Simulation summary

When tetragonal ordered ScSe0.8S0.2 (space group I4/m, tetragonal) is calculated with PET-MAD-S 1.6 (machine-learned potential), the E_form is -1.88 eV per atom. When orthorhombic Fe2HfNi3 (space group Imm2, orthorhombic) is calculated with rVV10 (remark: doubtful: it includes the strain energy of another functional's geometry), the E_form is -0.22 eV per atom. When orthorhombic Ni6Pt5V (space group Immm, orthorhombic) is calculated with PET-OMat-S (machine-learned potential), the E_form is -0.18 eV per atom. We ran r2SCAN-L on orthorhombic Ir2S3 (space group Pbcn, orthorhombic) (remark: doubtful: it includes the strain energy of another functional's geometry) and found that its E_form is -0.46 eV per atom. In experiments on it, the formation enthalpy is -234 kJ/mol, or -0.485 eV/atom. When orthorhombic PdPt2Ta (space group Pmmn, orthorhombic) is calculated with PBEsol, the E_form is -0.71 eV per atom. We ran HSE06 on Cu4Al2InGaO8 (space group C2/m) and found that its E_form is -1.71 eV per atom. When tetragonal GePb4Te5 (space group I4, tetragonal) is calculated with PET-MAD-S 1.6 (machine-learned potential), the E_form is -0.41 eV per atom. When monoclinic As3BiCl4Te4 (space group Cm, monoclinic) is calculated with rev-vdW-DF2 (remark: doubtful: it includes the strain energy of another functional's geometry), the E_form is -0.51 eV per atom.